Simulation summary

| Crystal | Space group | Theory | Result |
|---|---|---|---|
| Y6C3OS2 | C2/m | DFT-HSE06 | calculated minimum direct band gap 0.46 eV; calculated band gap with SOC 0.33 eV; calculated min. direct gap (incl. SOC) 0.46 eV |
| ScRhP | P2_1/m | DFT-r2SCAN | bare plasma frequency ωpl 2.77 eV; √⟨v_F²⟩ 2.92 ×10⁵ m/s; bulk resistivity × electron mean free path 20.0 ×10⁻¹⁶ Ω m²; smallest intraband plasma frequency 1.50 eV; maximum plasma frequency 4.23 eV; resistivity–mean free path product along the best axis 9.16 ×10⁻¹⁶ Ω m² |